DFT results

(100) ZnNiRhHf surface [I-4m2], 10.1 Å thick layer; DFT-PBEsol; surface energy σ 2.16 J m⁻²
(100) PtTe<sub>5</sub> surface [Cmmm], 6.2 Å thick layer; DFT-HSE06 (remark: doubtful: it includes the strain energy of another functional's geometry); surface energy σ 0.58 J m⁻²
In3Ga2P3Sb2 [Cm], (010) surface, 6.3 Å film; DFT-r2SCAN; surface energy σ 0.61 J m⁻²
(101) SnZr<sub>2</sub> surface [I4/mcm], 6.6 Å thick layer; DFT-HSE06 (remark: doubtful: it includes the strain energy of another functional's geometry); surface energy σ 1.66 J m⁻²
(110) AlNiPdTi surface [F-43m], 10.6 Å thick layer; DFT-HSE06 (remark: doubtful: it includes the strain energy of another functional's geometry); surface energy σ 1.69 J m⁻²
(100) InSrP surface [Pnma], 11.1 Å thick layer; DFT-PBEsol; surface energy σ 0.82 J m⁻²
(10-10) Sn<sub>2</sub>FeY<sub>6</sub> surface [P-62m], 7.0 Å thick layer; DFT-r2SCAN (remark: doubtful: it includes the strain energy of another functional's geometry); surface energy σ 1.18 J m⁻²
(11-20) CrCsTe<sub>2</sub> surface [R-3m], 6.2 Å thick layer; DFT-HSE06 (remark: doubtful: it includes the strain energy of another functional's geometry); surface energy σ 0.29 J m⁻²
(010) BiCuCa surface [Pnma], 11.5 Å thick layer; HISS (remark: doubtful: it includes the strain energy of another functional's geometry); surface energy σ 0.70 J m⁻²
Ni2CuIn [I-4m2], (100) surface, 9.3 Å film; DFT-PBEsol; surface energy σ 1.74 J m⁻²
(101) W<sub>3</sub>Nb<sub>2</sub>Ta surface [P4/mmm], 12.2 Å thick layer; DFT-HSE06 (remark: doubtful: it includes the strain energy of another functional's geometry); surface energy σ 3.48 J m⁻²
(11-20) Sn<sub>3</sub>In surface [P-6m2], 9.9 Å thick layer; MS1 (remark: doubtful: it includes the strain energy of another functional's geometry); surface energy σ 0.42 J m⁻²
(11-20) Sn<sub>2</sub>Ni<sub>4</sub>YLa surface [P-6m2], 4.3 Å thick layer; PET-OMat-S (machine-learned potential); surface energy σ 1.06 J m⁻²
(001) wolframite-type nickel(II) molybdate surface, 9.7 Å thick layer; DFT (LDA) (remark: not the ground state; doubtful: it includes the strain energy of another functional's geometry); surface energy σ 1.57 J m⁻²
(0001) potassium calcium bromide surface [R-3], 14.3 Å thick layer; DFT-r2SCAN; surface energy σ 0.13 J m⁻²
(010) MoCS surface [Cmc2<sub>1</sub>], 15.1 Å thick layer; DFT-r2SCAN (remark: doubtful: it includes the strain energy of another functional's geometry); surface energy σ 0.87 J m⁻²
Ti3FeIr2 [P4/mmm], (101) surface, 14.0 Å film; DFT-HSE06 (remark: doubtful: it includes the strain energy of another functional's geometry); surface energy σ 2.87 J m⁻²
(110) Mo<sub>3</sub>Ti<sub>5</sub> surface [P4/mmm], 4.5 Å thick layer; DFT-r2SCAN; surface energy σ 2.16 J m⁻²
(010) WV<sub>9</sub> surface [P2<sub>1</sub>/m], 6.3 Å thick layer; WC (remark: doubtful: it includes the strain energy of another functional's geometry); surface energy σ 2.93 J m⁻²
(001) InBa<sub>2</sub>O<sub>4</sub> surface [I4/mmm], 13.2 Å thick layer; DFT-PBEsol; surface energy σ 0.54 J m⁻²
(001) Zr<sub>2</sub>Hf<sub>2</sub>C<sub>3</sub> surface [P-1], 5.6 Å thick layer; DFT-HSE06 (remark: doubtful: it includes the strain energy of another functional's geometry); surface energy σ 2.20 J m⁻²
(010) CuBSSe surface [Cc], 3.6 Å thick layer; DFT-HSE06; surface energy σ 0.17 J m⁻²
(11-20) TiCuGe surface [P6<sub>3</sub>mc], 4.1 Å thick layer; DFT-r2SCAN; surface energy σ 1.56 J m⁻²
(001) MgB<sub>2</sub>C<sub>2</sub> surface [Pnnm], 5.5 Å thick layer; PET-MAD-S 1.6 (machine-learned potential); surface energy σ 2.67 J m⁻²
(11-20) Cu<sub>3</sub>Ni<sub>2</sub>Pt surface [P3m1], 3.9 Å thick layer; HISS (remark: doubtful: it includes the strain energy of another functional's geometry); surface energy σ 1.48 J m⁻²
OsAl [Pm-3m], (110) surface, 8.5 Å film; SevenNet-l3i5 (machine-learned potential); surface energy σ 2.21 J m⁻²
Ti2Ge [P-62m], (10-10) surface, 11.9 Å film; DFT-PBEsol; surface energy σ 2.37 J m⁻²
Ca3InGa [Cmcm], (001) surface, 7.9 Å film; DFT-PBEsol; surface energy σ 0.69 J m⁻²
(110) ordered Hf<sub>1.5</sub>Zr<sub>0.5</sub>Pd surface [P4mm], 6.9 Å thick layer; optB88-vdW (remark: doubtful: it includes the strain energy of another functional's geometry); surface energy σ 2.13 J m⁻²
(100) CoCdOS surface [P4/nmm], 11.2 Å thick layer; CHGNet 0.3.0 (machine-learned potential); surface energy σ 0.29 J m⁻²
(11-20) CoIrRu<sub>2</sub> surface [P-6m2], 5.3 Å thick layer; SevenNet-l3i5 (machine-learned potential); surface energy σ 2.96 J m⁻²
(11-20) ordered SrMg<sub>0.5</sub>Zn<sub>0.5</sub> surface [R3m], 9.5 Å thick layer; DFT (LDA) (remark: doubtful: it includes the strain energy of another functional's geometry); surface energy σ 0.55 J m⁻²